According to r²SCAN, a P(i) center in akimotoite (magnesium metasilicate) (space group R-3, #148) has a lattice volume expansion due to a single phosphorus interstitial of 34.5 Å3 and a change in the cell's net magnetic moment due to a single phosphorus interstitial of 1 μB.
According to r²SCAN, interstitial P in Hf3BN2 (space group Immm) (remark: with one N atom pushed out of its site) has a lattice volume expansion due to a single phosphorus interstitial of 18.4 Å3.
At the r²SCAN level, a P(i) center in N4Ti6Zn (space group Cmcm, #63) (remark: with one N atom pushed out of its site) shows a lattice volume expansion due to a single phosphorus interstitial of 22.2 Å3.
At the r²SCAN level, interstitial P in ZnBeGe2N4 (space group I-4) (remark: with one N atom pushed out of its site) shows a lattice volume expansion due to a single phosphorus interstitial of 25.1 Å3.
According to r²SCAN, interstitial P in Fe2GeSi (space group P4/mmm) has a lattice volume expansion due to a single phosphorus interstitial of 46.4 Å3 and a change in the cell's net magnetic moment due to a single phosphorus interstitial of 4.58 μB.
According to r²SCAN, a P(i) center in C7Y4 (space group P21/c, #14) has a lattice volume expansion due to a single phosphorus interstitial of 16.3 Å3 and a change in the cell's net magnetic moment due to a single phosphorus interstitial of 0.00 μB.
According to r²SCAN, interstitial P in CaGdO2 (space group R-3m) (remark: with one O atom pushed out of its site) has a lattice volume expansion due to a single phosphorus interstitial of 41.0 Å3.
According to r²SCAN, interstitial P in HfNbC (space group Pmn21) has a lattice volume expansion due to a single phosphorus interstitial of 10.7 Å3 and a change in the cell's net magnetic moment due to a single phosphorus interstitial of 0.00 μB.
According to r²SCAN, a P(i) center in Cd5HgO6 (space group C2/m, #12) has a lattice volume expansion due to a single phosphorus interstitial of 48.5 Å3 and a change in the cell's net magnetic moment due to a single phosphorus interstitial of 0.00 μB.
At the r²SCAN level, a P(i) center in Ca2Ga3 (space group Fdd2, #43) shows a lattice volume expansion due to a single phosphorus interstitial of 27.3 Å3 and a change in the cell's net magnetic moment due to a single phosphorus interstitial of 0.00 μB.
At the r²SCAN level, interstitial P in Mn4Ni15Ga (space group P4/mmm) shows a lattice volume expansion due to a single phosphorus interstitial of 17.4 Å3 and a change in the cell's net magnetic moment due to a single phosphorus interstitial of -1.44 μB.
At the r²SCAN level, a P(i) center in Ni3Si4 (space group R-3m, #166) (remark: with one Ni atom pushed out of its site) shows a lattice volume expansion due to a single phosphorus interstitial of 11.6 Å3.
At the r²SCAN level, a P(i) center in MoPt3Si4 (space group Pnma, #62) shows a lattice volume expansion due to a single phosphorus interstitial of 23.5 Å3 and a change in the cell's net magnetic moment due to a single phosphorus interstitial of 0.00 μB.
According to r²SCAN, a P(i) center in N8SiTi7 (space group Fm-3m, #225) (remark: with one N atom pushed out of its site) has a lattice volume expansion due to a single phosphorus interstitial of 23.6 Å3.
At the r²SCAN level, interstitial P in MnP-type IrSi (space group Pnma) (remark: with one Si atom pushed out of its site) shows a lattice volume expansion due to a single phosphorus interstitial of 22.5 Å3.
At the r²SCAN level, a P(i) center in Ni13Pt2 (space group P-1, #2) (remark: with one Ni atom pushed out of its site) shows a lattice volume expansion due to a single phosphorus interstitial of 3.4 Å3.
At the r²SCAN level, a P(i) center in O4RuZn (space group P2/c, #13) shows a lattice volume expansion due to a single phosphorus interstitial of 10.0 Å3 and a change in the cell's net magnetic moment due to a single phosphorus interstitial of 2.83 μB.
According to r²SCAN, a P(i) center in BNZr2 (space group Cmcm, #63) (remark: with one B atom pushed out of its site) has a lattice volume expansion due to a single phosphorus interstitial of 17.6 Å3.
At the r²SCAN level, interstitial P in V5SiC2 (space group I4/mcm) (remark: with one Si atom pushed out of its site) shows a lattice volume expansion due to a single phosphorus interstitial of 12.9 Å3.
At the r²SCAN level, a P(i) center in yttrium carbodiimide (Y2(CN2)3) (space group C2/m, #12) shows a lattice volume expansion due to a single phosphorus interstitial of 10.3 Å3 and a change in the cell's net magnetic moment due to a single phosphorus interstitial of 0.00 μB.
At the r²SCAN level, interstitial P in ScNi4Ge2 (space group P42/mnm) shows a lattice volume expansion due to a single phosphorus interstitial of 14.5 Å3 and a change in the cell's net magnetic moment due to a single phosphorus interstitial of 0.00 μB.
According to r²SCAN, a P(i) center in MnP-type palladium monogermanide has a lattice volume expansion due to a single phosphorus interstitial of 28.0 Å3 and a change in the cell's net magnetic moment due to a single phosphorus interstitial of 0.00 μB.
According to r²SCAN, a P(i) center in CGaHf2 (space group P63/mmc, #194) (remark: with one Ga atom pushed out of its site) has a lattice volume expansion due to a single phosphorus interstitial of 3.8 Å3.